Task: estimate the HISS result for an O vacancy with added H and F near the interface of Si4O5N2 on Si(001) (0.3 Å from interface 1 on the amorphous Si4O5N2 side) (remark: one site in one model; its depth differs with its charge; not checked against measurements).
Answer: energy of the passivation reaction with H2 and F2 molecules as atom reservoirs, Fermi level at the mid-gap of Si, exothermic < 0 -5.08 eV and passivation reaction energy (negative if exothermic) from HF (Fermi level at mid-gap of Si) -2.04 eV

Task: estimate the DFT-HSE06 result for an N vacancy with added H and F near the interface of Si3N4 on the polar faces of GaN (Ga-face (0001) GaN/a-Si3N4 interface 1, 1.2 Å into the Si3N4) (remark: one site in one model; not checked against measurements).
Answer: ΔE of passivation with H2 and F2 molecular references at EF = E_midgap(GaN), negative = exothermic -4.83 eV and passivation reaction energy (negative if exothermic) from HF (Fermi level at mid-gap of GaN) -1.93 eV